Calculated properties

γ-Fe₂WO₆; r²SCAN+U; net spin moment: 0.00 μB per atom
palladium lead silicide PdPbSi in No. 198; DFT (r2SCAN); net spin moment: 0.00 μB per atom
Ni-Au-Al compound Ni₄₃Au₁₄Al₂ in No. 147; DFT (r2SCAN) (remark: the magnetic order is undecided); net spin moment: 0.49 μB per atom
H1 Hf2 S1 in No. 129; r²SCAN+rVV10; net spin moment: 0.00 μB per atom
titanium gallium carbide Ti₆GaC in No. 148; DFT (r2SCAN) (remark: the magnetic order is undecided); net spin moment: 0.13 μB per atom
mercury platinum telluride HgPt₄Te₃ in No. 194; DFT (r2SCAN); net spin moment: 0.00 μB per atom
silver nickel fluoride Ag₃NiF₆ in No. 14; r²SCAN+U; net spin moment: 0.10 μB per atom
Cs1 Sc6 Se3 Te6 in No. 162; r²SCAN+rVV10; net spin moment: 0.00 μB per atom
sodium cadmium tantalum oxide Na₃Cd₂TaO₆ in No. 12; r²SCAN+rVV10; net spin moment: 0.00 μB per atom
Mn2Cu2In3 in Pnma; DFT (r2SCAN) (remark: the magnetic order is undecided); net spin moment: 0.00 μB per atom
NaScTe2 in R-3m; DFT (r2SCAN); net spin moment: 0.00 μB per atom
copper zinc indium sulfide CuZn₁₄InS₁₆ in No. 121; r²SCANh; net spin moment: 0.00 μB per atom
Cl3 Mg2 S2 in No. 5; DFT (r2SCAN); net spin moment: 0.00 μB per atom
Cd1 In2 S2 Se2 in No. 216; DFT (r2SCAN); net spin moment: 0.00 μB per atom
La6N5F in C2/m; DFT (r2SCAN); net spin moment: 0.00 μB per atom
Os2Be2SiP in C2; DFT (r2SCAN); net spin moment: 0.00 μB per atom
ordered Cd₀.₇₅Zn₀.₂₅S in No. 215; DFT (r2SCAN); net spin moment: 0.00 μB per atom
Mn3 N3 O1 V1 in No. 160; DFT (r2SCAN); net spin moment: 0.62 μB per atom
rocksalt ThN; DFT (r2SCAN); net spin moment: 0.00 μB per atom
iron silver boride Fe₂Ag₃B in No. 11; DFT (r2SCAN) (remark: the magnetic order is undecided); net spin moment: 0.00 μB per atom
Ge8 Hf5 Sc3 Se24 Y1 in No. 8; r²SCAN+D4; net spin moment: 0.00 μB per atom
titanium platinum gold carbide Ti₃PtAuC₂ in No. 10; revTPSS; net spin moment: 0.00 μB per atom
CaBi2O6 in Pnma; DFT (r2SCAN); net spin moment: 0.00 μB per atom
Bi2 K3 Sb1 Se6 in No. 12; r²SCAN+rVV10; net spin moment: 0.00 μB per atom